Calculated properties

Crystal; Space group; Method; Energy of mixing from Sr3SSe2 and Ca3SSe2 in the Immm structure [meV/atom]
SrCa₂SSe₂; Immm; SCAN+rVV10; 14.20